HgCdTe<sub>2</sub> in P-4m2, No. 115 / DFT-PBEsol (remark: doubtful) / modulus of rigidity (Hill average) 10.84 GPa / E<sub>Hill</sub> 29.92 GPa / Poisson's ratio (Voigt–Reuss–Hill average) 0.380 / v<sub>L</sub> (polycrystal) 2.860 km/s / aggregate shear-wave velocity V<sub>S</sub> 1.258 km/s / Debye temperature from elastic wave velocities 130.0 K
Pb2ZrTiO6 in P4mm / r²SCAN+rVV10 / calculated largest energy gap near the Fermi level 2.788 eV / calculated gap between the highest occupied and lowest unoccupied levels 2.788 eV